crystal, symmetry, case, theory, unit-cell edge length a [Å], c lattice constant [Å], "⟨dNN⟩ (dopant site, 2-fold coordination) [Å]", atomic volume change ΔΩ/Ω0 [%]
GaAlCu2O4, "P-3m1, no. 164", "Hg_Cu, 1 in 8", PBE, 2.955, 11.73, 2.182, 2.674